DFT results

1. F on O's site in amorphous InGaZnO4, at an O site originally bonded to Ga at 1.91 Å, In at 2.14 Å, In at 2.26 Å, In at 2.33 Å: r2SCAN meta-GGA (remark: a learned potential made the glass; not checked against measurements; one site in one model) (+1/-1) transition level below the conduction band -1.26 eV